1. bare GaN(10-10), Cl atom (bonded to 2 Ga of the surface) of reacted Si2Cl6 (split into Cl4Si2 (on Ga and N) and 2 × Cl (on Ga)), coverage 1.01 per nm²: r2SCAN on r2SCAN+rVV10 geometries (remark: other products may be lower) Bader charge on Cl in the ground state -0.60 e, final-state Bader charge of Cl, including the core-hole charge 0.02 e, change in adsorbate Bader electron population from the ground state to the core-hole state (overestimates electron transfer) 0.28
2. H:Si0.5Ge0.5(100)-(2×1) with both atoms of every dimer singly H-terminated, Cl atom (bonded to Ta; Cl-Ta 2.34 Å; one of 4 alike) of intact adsorbed TaCl5, adsorbate coverage of 0.82 per nm²: r2SCAN on r2SCAN+rVV10 geometries (remark: one random arrangement of the alloy) Bader charge on Cl in the ground state -0.55 e, final-state Bader charge of Cl, including the core-hole charge 0.06 e, change in adsorbate Bader electron population from the ground state to the core-hole state (overestimates electron transfer) 0.15